DFT results

| compound | symmetry | theory | result |
|---|---|---|---|
| magnesium rhodium fluoride MgRhF₆ | R-3, no. 148 | r2SCAN | calculated density 4.10 g/cm³; energy above the lowest-energy combination of other phases -45 meV/atom; crystal binding energy relative to isolated atoms 4.06 eV per atom |
| MoIrPd | P2/m | r2SCAN | calculated density 14.75 g/cm³; energy above the lowest-energy combination of other phases 47 meV/atom; crystal binding energy relative to isolated atoms 5.82 eV per atom; DOS at E_F 0.83 per eV per atom |
| Be(NH₂)₂ | I-42d, no. 122 | r2SCAN | calculated density 1.37 g/cm³; crystal binding energy relative to isolated atoms 3.85 eV per atom |
| CdAlBSe₄ | I-4, no. 82 | r2SCAN+rVV10 | calculated density 4.98 g/cm³; energy above the lowest-energy combination of other phases 34 meV/atom; crystal binding energy relative to isolated atoms 3.79 eV per atom |